- α-Al2O3, N-on-O substitution complexed with a C-on-O substitution, spin-1 center in the +1 charge state, symmetry close to C1: DFT-HSE06 (remark: the ground state is unsure) net spin on all the Al atoms 0.31 electrons, net spin on all the C atoms 1.03 electrons, net spin on all the N atoms 0.37 electrons, net spin on all the O atoms 0.28 electrons
- AlN, N vacancy, q = 0, S = 1/2, approximate Cs symmetry: r²SCAN on HSE06 geometries net spin on all the Al atoms 0.71 electrons, net spin on all the N atoms 0.29 electrons